crystal; symmetry; case; method; remark; result; experiment
InGa3AlP5; R3m; (11-20) surface, 7.8-Å-thick slab; r²SCAN; -; "average distance from each atom to its closest neighbor 2.350 Å; film thickness measured between the outermost atomic centers 6.832 Å; shortest interatomic distance 2.313 Å"; -
C; -; freestanding sheet; PBE; -; vacuum work function 4.25 eV; -
ZrSnS4; C2/m; freestanding sheet, 1L; LDA; doubtful: the gap is so narrow that the bands may be crossed or inverted; calculated electronic band gap 0.13 eV; -
AlIn2GaSe4; -; sheet; PBE; doubtful; ionization potential 5.98 eV; -
K3NbO8; I-42m; neutral vacancy on the potassium sublattice (12-fold site), 24 atoms per supercell, pure elements as reference; r2SCAN+D3(BJ); -; energy of formation 4.76 eV; -
FeB-type TiSi; Pnma; (100) surface, 12.9-Å-thick slab; PBE+D2; -; vacuum work function 2.93 eV; -
Y2AlGaO6; R-3; -; PBE; doubtful: the cell is unstable against strain in DFT; B0 172 GPa; -
Ru3NiPt2Al6; Cmmm; (010) surface, 19.2-Å-thick slab; r²SCAN; -; "average distance from each atom to its closest neighbor 2.540 Å; film thickness measured between the outermost atomic centers 17.06 Å; shortest interatomic distance 2.506 Å"; -
MgAu2PbSn2; R3m; -; PBEsol; -; density of states N(E) averaged over approximately EF ± 0.2 eV 0.418 states/eV per atom; -
Pd2Ni3; I4/mmm; neutral vacancy on the nickel sublattice (next to 4 Ni and 8 Pd), 25-atom supercell, Pd-rich conditions; PBE; -; energy of formation 1.03 eV; -
ThNiIn; P31m; magnesium incorporated on the indium sublattice, 1 out of 9; MACE-MPA-0 (machine-learned potential); -; substitutional energy 0.57 eV; -
HfTaN2; P-6m2; -; LDA; -; density of states N(E) averaged over approximately EF ± 0.4 eV 0.326 states/eV per atom; -
Sr4As2O; I4/mmm; (100) surface, 4.9-Å-thick slab; r²SCAN; -; ionization potential 2.75 eV; -
L10 AgAu; -; (110) surface, 10.3-Å-thick slab; PBE; -; density of states N(E) averaged over approximately EF ± 0.2 eV 0.254 states/eV per atom; -
HfPt2S6; C2/m; freestanding sheet, 1L; PBE+D3(BJ); -; cleaving energy 0.46 J/m^2; -
ordered Ga0.6Al0.4Sb; Cm; -; PBEsol; -; calculated electronic band gap 0.30 eV; Ga0.6Al0.4Sb (alloy, F-43m): band gap 1.16 eV (300 K, cast ingot, p-type 8.6e17 to 2.8e18 cm-3, optical)